Computed values

We ran r2SCAN+rVV10 with HSE06 band edges on hexagonal MoS2 (0001) on top of cubic Si (111), fit 2 and found that its valence-band edge of MoS2 above that of Si is -0.0713 eV and its conduction-band edge of MoS2 above that of Si is 0.259 eV.
When orthorhombic Bi2SiO5 (100) on top of tetragonal Cu2ZnSnS4 (100), fit 2 is calculated with r2SCAN+rVV10 with HSE06 band edges, the valence-band edge of Bi2SiO5 above that of Cu2ZnSnS4 is -2.09 eV and the conduction-band edge of Bi2SiO5 above that of Cu2ZnSnS4 is 0.323 eV.